Calculated properties

* H/Ge(001)-(2×1), reaction GeH3(g) + H* → GeH4(g) (abstraction by a radical) at a surface Sn atom next to Ge, 2.56 nm² slab cell: r²SCAN+rVV10 (remark: this method missed its lab check on barriers; no saddle was found) reaction barrier referenced to the starting point of the path 0.00 eV, energetic span of the reaction path, desorption included (largest rise from any state to a later one) 0.16 eV
* Mg_5 on the (101) surface of α-cristobalite SiO2 bearing 4.9 F atoms per nm², energetically preferred flat adsorption geometry: r²SCAN+rVV10 (remark: the flat form may be barely stable, or a saddle; the flat form isn't level) shortest Mg-Mg bond length in the cluster 3.17 Å, closest contact with a surface F atom 3.35 Å, Q_Bader of the cluster 0.21 e, ms of the cluster (Hirshfeld, net) 0.0 μB, cluster–support adhesion energy, E_adh (gas-phase cluster fixed in the adsorbed geometry as reference, positive for binding) 0.49 eV
* PtAl (P213), free-standing 1.22 nm thick (100) film, 10 atomic layers, both faces Al/Pt-terminated and cut 0.92 Å above the next Al/Pt layer, with 4.2 H atoms/nm² adsorbed in an ordered layer on the top face: PBEsol on rescaled r²SCAN geometries (remark: not checked against measurements) hydrogen adsorption energy ΔE_ads per adatom (referenced to ½ H2, negative if favorable, without zero-point correction) -0.37 eV
* amorphous In-Ga-Zn oxide (In:Ga:Zn = 3:2:1), O atom (bonded to 2 In and 1 Ga; 3.35 Å from the defect) at an O vacancy holding one H (charge +1; as H on metal; the missing O was bonded to 1 In and 2 Ga; nearest metals Ga at 1.7 Å, Ga at 2.1 Å, In at 2.5 Å, Ga at 3.0 Å and Zn at 3.6 Å): r²SCAN (remark: not checked against measurements; a learned potential made the glass; without the cell's charged background, about 0.2 eV higher per unit of positive charge; with the core hole its sign may differ) initial-state contribution to the O 1s binding energy shift from the average over O atoms in the defect-free film 0.07 eV, initial-state O 1s core-level shift (CLS) from the same atom's binding energy in the pristine structure -0.11 eV
* amorphous 5:1:6 indium-gallium-zinc oxide, Zn atom (bonded to 4 O at 1.89 to 2.14 Å), undefected host, quenched structure no. 6: r²SCAN (remark: such values missed their lab check; a learned potential made the glass) zinc-67 quadrupolar coupling C_Q -27.0 MHz, ηQ 0.68
* bare NiSi(010), in the setting Pnma, whose b is the shortest axis, surface Ni atom (bonded to H and 5 Si, and to Si of the adsorbate; 0.2 Å above the adsorbate-free surface's top heavy atom) beside intact adsorbed SiH2(NEt2)2, coverage 0.44 per nm²: r²SCAN ΔSCF on r²SCAN+rVV10 geometries (remark: its lab check passed, but had no case like this; the thin slab distorts; the surface is metastable, as it has a lower form; its calibration, in a metal, may not carry over) Ni 2p3/2 binding energy (referenced to the Fermi level, calibrated to one measured line) 853.20 eV
* HfN (Fm-3m), unsupported 2.25-nm-thick nanosheet with (100) faces, made, 10-atomic-layer film with current flowing along [011] at 300 K: r²SCAN (remark: not checked against measurements) ballistic electrical conductance per unit transverse length 29.8 G₀/nm, specific ballistic conductance Gb/A 1.02 ×10¹⁵ S/m², per-area ballistic conductance ratio (G/A)/(G/A)_bulk 0.887, conductivity normalised by its bulk value at the same constant τ 0.781
* CH3OH adsorbed on Mo/Si-terminated tetragonal MoSi2(110): rev-vdW-DF2 (remark: this method missed its lab check on binding energies) adsorption free energy in the harmonic approximation at 200 °C and 10 Pa 0.32 eV, adsorption free energy in the harmonic approximation at 300 °C and 10 Pa 0.55 eV, adsorption free energy in the harmonic approximation at 400 °C and 10 Pa 0.78 eV
* reaction Al(hfac)Cl2* → Al(hfac)Cl* + Cl* on Al/Cu-terminated θ-CuAl2(101), hfac: hexafluoroacetylacetonate: harmonic transition-state theory on rev-vdW-DF2 (remark: this method missed its lab check on barriers; the surface itself rearranges; an earlier saddle may be higher) log10 of the forward rate constant in s⁻¹ at 200 °C 10.0, log10 of the forward rate constant in s⁻¹ at 300 °C 10.5, log10 of the forward rate constant in s⁻¹ at 400 °C 10.8
* a Si dangling bond (backed by two Si and one O) with added OH near the interface of HfO2/SiO2 on Si(001), 0.5 Å into the Si from interface 4, the lower (001) face of Si against SiO2: r²SCAN (remark: one site in one model; the site was built around H, so may be tight; a lower structure may be missing; not checked against measurements) binding energy (positive if bound) relative to a free OH radical, charge 0 before and after 5.26 eV, energy released on binding a free OH radical, EF at the VBM of Si 5.26 eV, OH-radical binding energy, positive if bound, Fermi level at the gap center of Si 5.26 eV, binding energy of OH relative to the free radical (positive = bound), Fermi energy at the Si conduction band edge 5.26 eV
* the gas-phase protolysis WOF4 + (CH3)3CNH2 → WO((CH3)3CNH)F3 + HF: PBE0-D3(BJ)//ωB97X-D3(BJ) (remark: the same calculation in ωB97M-V missed its lab check on activation energies) activation enthalpy at 298 K relative to the separated reactants on the singlet surface 20.2 kJ mol⁻¹
* zinc-blende GeSi (F-43m), W on Si's site, ordered model, charge -1, 1 unpaired electron: r²SCAN W–Ge distance to the 4 nearest Ge neighbors 2.45 Å
* single silicon vacancy near the boundary between SiO2 and (001) Si0.5Ge0.5 epitaxially strained to Si, 2.2 Å deep on the Si0.5Ge0.5 side of interface 1, 2 Ge + 2 Si nearest neighbours, EF = E_VBM(Si0.5Ge0.5), referenced to elemental Si: HISS (remark: one site in one model; not checked against measurements) formation energy (q = -1) 2.78 eV, formation energy (q = -2) 3.73 eV
* solid Nb2(C3H9NSi)2(NMe2)6 (C3H9NSi has SMILES C[Si](C)(C)[N-2]), molecular crystal, space group P-1, Z = 6 in the primitive cell, hypothetical structure based on the Ta analogue: rev-vdW-DF2 density 1.340 g/cm3
* hexagonal BN, complex of a vacant N site and a substitutional C impurity at the B site (Va(N)–C(B)), at the measured lattice, charge +1, spin 1/2, about C2v symmetry, nucleus: N with 1 C at 1.32 Å and 2 B at 1.48 to 1.50 Å, 1.32 Å from the atom with the most spin, mean of 2 alike: HSE p-orbital spin population in the atom's PAW sphere 0.009 electrons
* the reactant complex of the gas-phase ligand exchange MoOCl3 + Al(N(CH3)2)3 → MoO(N(CH3)2)Cl2 + Al(N(CH3)2)2Cl, doublet: ωB97X-D3(BJ) d(Al–Cl) for the bond formed by the reaction 3.99 Å, Mayer bond order of the new Al–Cl bond made by the reaction 0.00
* reaction PtO(MeCp)* → Pt(MeCp)* + O* on Pt(111): harmonic transition-state theory on optB88-vdW//rev-vdW-DF2 (remark: the same calculation in rev-vdW-DF2 missed its lab check on barriers; an adsorbate's ring lies on the surface, and has nearly left its metal) log10 of the forward rate constant in s⁻¹ at 200 °C 11.5, log10 of the forward rate constant in s⁻¹ at 300 °C 11.8, log10 of the forward rate constant in s⁻¹ at 400 °C 12.1
* W replacing Ga, plus added H, near the interface of an amorphous Al2O3 layer on amorphous InGaZnO4, in the amorphous InGaZnO4, 2.6 Å away from interface 2: HSE (remark: one site in one model; shallow levels aren't counted; includes a wider rearrangement of the stack; its depth differs with its charge) only stable charge state within the gap of amorphous InGaZnO4 4 e
* TiAl (P4/mmm), L10 phase, relaxed shear along [100] on the (001) plane: r²SCAN (remark: run without spin, though a magnetic state lies lower at the highest stress; past the first instability in r2SCAN) strain along the plane normal under 21% shear 6.6 %, strain along the plane normal under 22% shear 7.1 %, strain along the plane normal under 22.8% shear 7.5 %, strain along the plane normal under 23.6% shear 8.0 %
* interstitial H in amorphous In-W oxide (In:W = 14:1), mean over sites: DD-PBE0 (remark: a learned potential made the glass; not checked against measurements) smallest single-jump barrier for the proton to move to another O, charge +1 0.60 eV
* GaAl3P4 (P-43m), substitutional Mn impurity at the Ga site (Mn(Ga)), ordered alloy, under the most favorable growth conditions for the defect, Δμ_Mn = -0.71 eV and Δμ_Ga = -0.54 eV relative to the elemental phases: r²SCAN with HSE06 band edges (remark: not checked against measurements) charge-state +2 formation energy (EF at the VB maximum) 1.03 eV, charge-state +1 formation energy (EF at the VB maximum) 0.86 eV, charge-state 0 formation energy (EF at the VB maximum) 1.26 eV, charge-state -1 formation energy (EF at the VB maximum) 2.02 eV, defect formation energy E^f for a mid-gap Fermi level 0.86 eV
* a 6-atom Nb cluster on monolayer WSe2, lowest form found, unreacted with the surface: r²SCAN+rVV10 (remark: this method missed its lab check; the intact adatom is only metastable) energy gain per atom on clustering of isolated adatoms (positive if clustering is favorable) 2.58 eV
* Si-N bond breaking by H2O (aqueous, Si3N4 cluster model SiF3-N(SiH3)2), cluster-continuum, 1 added explicit waters, pure H2O, addition–elimination via an adduct: PBE0-D3(BJ)/SMD//B3LYP-D4 (remark: this method missed its lab check; ωB97M-V's Si-N barriers are far below those from measured etch rates) ΔG‡ at 25 °C (maximum rise in G from the reactants or any prior minimum) 60.4 kJ mol⁻¹, log₁₀(k_TST/s⁻¹) per bond (pure H₂O, 25 °C) 2.2
* additional rhodium atom in the amorphous ZrO2 matrix, EF = Eg/2 above the VBM: DD-PBE0 on r²SCAN geometries (remark: not checked against measurements; a learned potential made the glass) thermodynamically stable charge state 2 e